formula & space group & system & method & remark & result \\
\hline
amorphous Ga2O3 & - & O atom (bonded to 3 Ga; 3.01 Å from the defect) at interstitial H (charge -1; as H on metal; nearest metals Ga at 1.6 Å, Ga at 2.4 Å, Ga at 2.6 Å, Ga at 2.9 Å and Ga at 2.9 Å) & r2SCAN meta-GGA & not checked against measurements; a learned potential made the glass; the structure isn't a minimum in HSE06; usually not the lowest form at this charge; without the cell's charged background, about 0.2 eV higher per unit of positive charge; with the core hole its sign may differ & initial-state oxygen 1s core-electron binding energy minus its mean value in the film without defects 0.09 eV; initial-state contribution to the O 1s binding energy shift, referenced to the same atom with no defect present -0.03 eV \\
the aqueous oxidation of the Ge-Si bond of GeH2(SiH3)-SiH3 (a cluster model of SiGe) by H2O2 with HCl & - & 3 further explicit waters, etchant at 1 mol/L, its parts already together, one-step oxidation & ωB97M-V/C-PCM//B3LYP-D4 & this method missed its lab check; ωB97M-V's barriers for Ge and SiGe are far above those from measured etch rates & overall free-energy barrier ΔG‡ (25 °C, largest climb from the reactants or any earlier minimum) 144.2 kJ mol⁻¹; log₁₀(k$_{TST}$/s⁻¹) per bond (25 °C, [preassociated etchant] = 1 M) -12.5 \\
Mo((CH$_3$)$_3$CNH)(NH$_2$)* → Mo(NH$_2$)* + (CH$_3$)$_3$CNH* on the Mo/N-terminated β-Mo$_2$N(001) surface & - & - & rev-vdW-DF2 & this method puts whole depositions too far uphill; the program warned about an electronic state & surface reaction energy ΔE, each adsorbate in its own cell 0.84 eV \\
surface reaction MoO$_2$Cl$_2$* + H* → MoO$_2$Cl* + HCl* on the Si-terminated Mo$_5$Si$_3$(110) surface & - & - & harmonic transition-state theory on r2SCAN+rVV10//rev-vdW-DF2 & the same calculation in rev-vdW-DF2 missed its lab check on barriers & log10(k$_f$/s⁻¹) at 200 °C, per site at unit coverages -2.1; log10(k$_f$/s⁻¹) at 300 °C, per site at unit coverages 1.0; log10(k$_f$/s⁻¹) at 400 °C, per site at unit coverages 3.1; base-10 logarithm of the per-site reverse rate constant in s⁻¹ at 300 °C and unit coverages 10.0 \\
Mo & Im$\bar{3}$m, no. 229 & tensile loading in the [210] direction, uniaxial stress state & r2SCAN meta-GGA & - & bond length d of the most stretched Mo–Mo pair at a tensile strain of 12.5% 3.427 angstrom; bond length d of the most stretched Mo–Mo pair at a tensile strain of 13.4% 3.451 angstrom; bond length d of the most stretched Mo–Mo pair at a tensile strain of 15% 3.502 angstrom; bond length d of the most stretched Mo–Mo pair at a tensile strain of 17.5% 3.590 angstrom \\
cobalt-doped Hf$_{0.5}$Zr$_{0.5}$O$_2$ in the polar Pca2_1 phase, Co on 3.12% of cation sites with compensating V_O on 1.56% of O sites & - & fully relaxed at zero stress, one Zr$_{16}$Hf$_{15}$CoO$_{63}$ special quasirandom structure, uniform switching path that exchanges the polar and spacer layers & r2SCAN+rVV10 & this method missed its lab check; real films switch at far lower fields & homogeneous-switching coercive field from the path's steepest slope, forward 11.6 MV/cm; ideal coercive field from the steepest point of the switching energy profile, backward 10.3 MV/cm \\
diamond-cubic Ge & Fd-3m & Si on Ge's site, neutral, 1e20 defects/cm³, 300 K, relaxation-time approximation & HSE06 (partly with r2SCAN force constants) + T-matrix and Boltzmann transport & the same calculation in r2SCAN missed its lab check & phonon frequency at 50% cumulative lattice thermal conductivity 1.3 THz; MFP below which phonons contribute 50% of the lattice thermal conductivity 530 nm \\
O-precovered Ru(0001) (0.25 ML, hcp sites, 2×2) & - & C atom (bonded to 2 H and C, and to Ru of the surface; one of 2 alike) of intact adsorbed C2H4, surface coverage 0.99 nm⁻² & r2SCAN ΔSCF on r2SCAN+rVV10 geometries & - & C 1s core-electron binding energy (CEBE) from E$_F$ on a scale anchored to one measured line 283.49 eV \\
gas-phase dissociative electron attachment e⁻ + ZrF2(NMe2)2 → ZrF2(NMe2) + NMe2⁻ & - & - & r2SCAN-D4//ωB97X-D3(BJ) & not checked against measurements & E$_{th}$ (thermochemical, 0 K) 3.12 eV \\
clean (110)-oriented RuAl surface & - & surface Ru atom (bonded to 6 Al and 4 Ru, and to N of the adsorbate; level with the adsorbate-free surface's top heavy atom; one of 2 alike) beside intact adsorbed NH, surface coverage 1.00 nm⁻² & r2SCAN on r2SCAN+rVV10 geometries & - & ground-state Bader charge of Ru -1.17 e; final-state Bader charge of Ru, including the core-hole charge -1.14 e \\
amorphous In-Zn oxide (In:Zn = 1:1) & - & O atom (bonded to 2 In and 1 Zn; 2.74 Å from the defect) at interstitial H (charge +1; as a hydroxyl; nearest metals Zn at 2.5 Å, Zn at 2.6 Å, Zn at 2.6 Å, Zn at 2.7 Å and Zn at 2.7 Å) & r2SCAN meta-GGA & such values missed their lab check; a learned potential made the glass; the structure isn't a minimum in HSE06; includes a lasting rearrangement of the glass & oxygen-17 quadrupolar coupling C_Q 4.76 MHz; asymmetry η$_Q$ of the quadrupole coupling tensor 0.82 \\
β-Si3N4 & P63/m & interstitial Ir, net spin 0 μB at charge -1 and 1 μB at charge -2 & HISS & one charge is never the lowest (negative U); from an extrapolated curve; such values missed their lab check & E$_{rel}$ (q = -2, from the q = -1 geometry) 1.72 eV; Huang–Rhys factor for lattice relaxation after the charge-state change -1 → -2, evaluated in charge state -2 81 \\